Formula	Symmetry	System	Functional	Remark	Result
BaCaTi2O6	Fm-3m	-	DFT-PBEsol	-	volume 12 Å3/atom
cobalt nickel tin sulfide Co₂NiSn₂S₂	No. 12	under uniaxial strain of +1% in the [001] direction	DFT-PBEsol	-	density of states within about 0.2 eV of the Fermi energy 0.763 states/eV per atom; elastic strain energy 0.676 meV/atom; σ_uniaxial (tensile > 0) 1.426 GPa
PdNi₃Ge₂Si₂	No. 6	-	MACE-MPA-0 (machine-learned potential)	-	formation energy per atom -0.4 eV atom⁻¹
Mg-La-Co compound Mg₂LaCo₉	No. 166	-	DFT-PBEsol	-	formation energy per atom 0.0 eV atom⁻¹
Zr3Ti3WN7	Cm	-	WC	doubtful: it includes the strain energy of another functional's geometry	formation energy per atom -1.6 eV atom⁻¹
gallium aluminum nitride GaAlN₂	No. 156	P3m1 site ordering, fraction of unlike pairs = 12%	PBEsol+D3	doubtful: it includes the strain energy of another functional's geometry	total energy minus that of the P3m1 configuration in which 25% of pairs are unlike -0.347 meV/atom
CsKH₆SnO₆	No. 146	+1% equibiaxial strain in (0001)	GLLB-SC	-	electron effective mass m* 0.53 m0
titanium monosilicide (TiSi)	No. 65	ε = +1.6% along [001], all other strain components zero	LDA (VWN)	-	density of states within about 0.2 eV of the Fermi energy 0.571 states/eV per atom